Simulation summary

Ge2 La1 Y1 Zn2 in P63/mmc by r²SCAN -> bulk resistivity times mean free path along the axis where the product is largest 69.4 ×10⁻¹⁶ Ω m²
Ag1 Cs1 F6 Ge1 in P312 by r²SCAN -> mean atomic volume 20.0 Å^3/atom
PtS2O6F2 in P-3 by r2SCAN+rVV10 -> magnitude of the Pt spin magnetic moment with spin-orbit coupling 1.29 Bohr magnetons, net spin moment μ_S from a spin-orbit calculation 1.93 μB per formula unit
Cu3 Hf2 Rh1 in P4mm by r²SCAN -> Re(ε) at 633 nm 12, imaginary permittivity ε″ at 633 nm 17
SrRhPdP2 in I-4m2 by r²SCAN -> CIE 1976 lightness 72, CIELAB a* 1, CIE b* 6, CIE 1976 a,b chroma 6
Fe1 La2 N3 in Immm by r²SCAN -> avg. Bader charge (La) 1.84 e, avg. Bader charge (Fe) 1.06 e, avg. Bader charge (N) -1.58 e
Cl7 Cu5 in P-1 by r²SCAN -> closest Cu–Cl contact distance 2.23 Å
Ag8 Ca3 Zn1 in R3m by r²SCAN -> reflectance at 450 nm 63 %, reflectance at 550 nm 73 %, reflectance at 633 nm 79 %, reflectance at 650 nm 80 %
Au1 Bi4 Pt3 Sr2 in P-4m2 by r2SCAN+rVV10 -> closest Pt–Bi contact distance 2.68 Å, closest Au–Bi contact distance 2.82 Å, closest Sr–Pt contact distance 3.54 Å
C1 Sb1 V2 in R-3m by r²SCAN -> CIE 1976 lightness 81, CIELAB a* 0.00, CIE b* 12, CIE 1976 a,b chroma 12
Gd2 Mg1 O6 Rh1 in P21/c, gadolinium-155 Mössbauer spectra by r²SCAN -> Gd IS (vs. SmPd3 source) 0.53 mm/s, Mössbauer quadrupole coupling of gadolinium -5.74 mm/s, principal EFG component V_zz at the Gd site -13.0 ×10²¹ V/m², electric field gradient asymmetry η at the gadolinium nucleus 0.24
Am1 O1 S1 in Cmce by r2SCAN shifted to the HSE06 gap -> calculated excess of the optical onset over the energy gap 0.11 eV, E_onset (direct absorption, α = 10/μm) 2.19 eV, optical absorption coefficient for vertical transitions at a wavelength of 589 nm 0.00 per μm, photovoltaic efficiency limit of a 0.5 μm film from direct optical transitions 19.0 %